compound	case	method	remark	energy of the unreacted molecule adjacent to the bond vs. the isolated molecule and guest-free glass [eV]
amorphous Si28B6P4O75 (BPSG, 3 B : 2 P : 14 Si)	reaction Si-O + HF → Si-F + H-O of one molecule with one Si-O bond, at a typical Si–O–Si linkage of 137°, breaking bond 1.61 Å, target Si bonded to 4 O, leaving O to 2 Si	r2SCAN on r2SCAN+rVV10 geometries	not checked against measurements; the glass is a bond-switching model	-0.15
a-SiC:H with 42 at.% H (modeled as Si40C44H60)	reaction Si-Si + H2O → Si-OH + H-Si of one molecule with one Si-Si bond, one typical scissile bond of 2.4 Å, first coordination shell of the attacked Si: 1 H, 1 C, 2 Si, of the leaving Si: 3 C, 1 Si at 89°, 111° and 119° from the bond	rev-vdW-DF2 on r2SCAN+rVV10 geometries	not checked against measurements; the glass is a bond-switching model	-0.43
amorphous SiOCN with 11% H (modelled as Si40O40N18C10H14)	reaction Si-C + H2 → Si-H + H-C of one molecule with one Si-C bond, at one 1.83 Å bond picked as typical, with the attacked Si bonded to 1 O, 1 N and 2 C, and the leaving C to 4 Si at angles of 105°, 107° and 117° to the bond	r2SCAN on r2SCAN+rVV10 geometries	not checked against measurements; the glass is a bond-switching model	-0.05
organosilicate glass (SiCOH) with CH2 as a quarter of its bridges (modelled as Si32C16O48H32)	reaction Si-O + H2O → Si-OH + H-O of one molecule with one Si-O bond, at one 1.62 Å bond picked for a low product, with the attacked Si bonded to 4 O, and the leaving O to 2 Si at an angle of 162° to the bond	rev-vdW-DF2 on r2SCAN+rVV10 geometries	not checked against measurements; the glass is a bond-switching model	-0.30
hydrogenated amorphous silicon carbonitride (SiCN:H) with 39% H (modelled as Si36N22C28H54)	reaction Si-CH3 + HBr → Si-Br + CH4 of one molecule with one Si-CH3 bond, at one 1.87 Å bond picked for a low transition state, with the attacked Si bonded to 1 N and 3 C, and the leaving C to 3 H and 1 Si at angles of 111°, 111° and 112° to the bond	r2SCAN+rVV10	not checked against measurements; the glass is a bond-switching model	-0.26
amorphous SiBCN containing 8 atomic percent hydrogen (modeled as Si28B24N54C8H10)	reaction Si-C + NH3 → Si-NH2 + H-C of one molecule with one Si-C bond, representative scissile bond of 1.81 Å, attacked Si center bearing 2 N and 2 C, departing C bearing 2 B and 2 Si, angled 81°, 104° and 132° from that bond	rev-vdW-DF2 on r2SCAN+rVV10 geometries	not checked against measurements; the glass is a bond-switching model; this glass's gap and easiest reactions may be those of defects	-0.71
phosphorus-doped oxide (PSG) with 1 P per 8 Si (Si32P4O74 cell)	reaction Si-O + H2O → Si-OH + H-O of one molecule with one Si-O bond, at a typical Si–O–Si linkage of 137°, breaking bond 1.62 Å, target Si bonded to 4 O, leaving O to 2 Si	rev-vdW-DF2 on r2SCAN+rVV10 geometries	not checked against measurements; the glass is a bond-switching model; includes a lasting rearrangement of the glass	-0.36
amorphous SiO2 with one OH group per six Si atoms (Si36O75H6 model)	reaction Si-O + H2O → Si-OH + H-O of one molecule with one Si-O bond, one scissile bond of 1.64 Å selected for a low-lying transition state, with 4 O around the target Si and 2 Si around the leaving O, whose other bond is at 120° to it	r2SCAN+rVV10	not checked against measurements; the glass is a bond-switching model	-0.58
organosilicate glass (SiCOH) with one methyl group to three Si (modelled as Si30C10O55H30)	reaction Si-O + H2O → Si-OH + H-O of one molecule with one Si-O bond, at one 1.63 Å bond picked for a low product, with the attacked Si bonded to 3 O and 1 C, and the leaving O to 2 Si at an angle of 151° to the bond	r2SCAN+rVV10	not checked against measurements; the glass is a bond-switching model	-0.01
organosilicate glass (SiCOH) in porous form (methyl:Si = 2:3, cell formula Si27C18O45H54)	reaction Si-O + HBr → Si-Br + H-O of one molecule with one Si-O bond, at one 1.63 Å bond selected for a low product energy, attacked Si coordinated by 3 O and 1 C, leaving O by 2 Si, Si–O–Si angle 151°	r2SCAN+rVV10	not checked against measurements; the glass is a bond-switching model	-0.36
amorphous SiO2 of ordinary density, built by bond switching	reaction Si-O + H2O → Si-OH + H-O of one molecule with one Si-O bond, at one 1.64 Å bond picked for a low product, with the attacked Si bonded to 4 O, and the leaving O to 2 Si at an angle of 143° to the bond	rev-vdW-DF2 on r2SCAN+rVV10 geometries	not checked against measurements; the glass is a bond-switching model	-0.18
a-Hf2Si2O5N2	reaction Si-O + H2O → Si-OH + H-O of one molecule with one Si-O bond, one typical site, d(Si–O) = 1.59 Å, ∠Si–O–Hf = 129°, attacked Si coordination 4 O, leaving O coordination 1 Si + 1 Hf	r2SCAN+rVV10	not checked against measurements; a learned potential made the glass; other bonds change too; the search is unsure in glasses with a metal	0.55
amorphous hydrogenated silicon with 10 at.% hydrogen content (simulated as H12Si108)	reaction Si-Si + HF → Si-F + H-Si of one molecule with one Si-Si bond, one 2.49 Å Si–Si′ bond selected for low TS energy, attacked Si with 4 Si nearest neighbors, leaving Si′ with 4, ∠Si–Si′–Si = 82°, 111°, 132° from this bond	rev-vdW-DF2 on r2SCAN+rVV10 geometries	not checked against measurements; a learned potential made the glass; some cells of the glass have a lower form	-0.17
a-Si2N2O	reaction Si-N + HBr → Si-Br + H-N of one molecule with one Si-N bond, one bond picked for low TS energy, r = 1.72 Å, attacked Si coordination: 1 O + 3 N, leaving N coordination: 3 Si (87°, 122° to the bond)	r2SCAN+rVV10	not checked against measurements; a learned potential made the glass	0.42